DFT results

- zircon (ZrSiO$_4$), hydrogen–hydrogen complex (H$_{\mathrm{i}}$–H$_{\mathrm{i}}$), charge state -1, total spin 1/2, approximate point group C1: PBEsol on HSE06 geometries (remark: this charge is never the stable one) net spin on all the H atoms 0.09 electrons, net spin on all the O atoms 0.17 electrons, net spin on all the Si atoms 0.03 electrons, net spin on all the Zr atoms 0.71 electrons
- HfO2 (Pca21), La on Hf's site next to interstitial H, charge +1, spin 1/2, about C1 symmetry: DFT-HSE06 (remark: a lower, rearranged state exists; the electron may be partly the host's own) net spin on all the H atoms 0.00 electrons, net spin on all the Hf atoms -0.02 electrons, net spin on all the La atoms 0.03 electrons, net spin on all the O atoms 0.99 electrons
- ordered Hf$_{0.5}$Zr$_{0.5}$O$_2$ (Pc, monoclinic), lanthanum–hydrogen complex (La$_{\mathrm{Hf}}$–H$_{\mathrm{i}}$), ferroelectric orthorhombic phase with alternating (001) planes of Hf and Zr, q = -1, S = 1/2, near-C1 symmetry: PBEsol on HSE06 geometries (remark: this charge is never the stable one) net spin on all the H atoms 0.21 electrons, net spin on all the Hf atoms 0.07 electrons, net spin on all the La atoms 0.05 electrons, net spin on all the O atoms 0.28 electrons, net spin on all the Zr atoms 0.39 electrons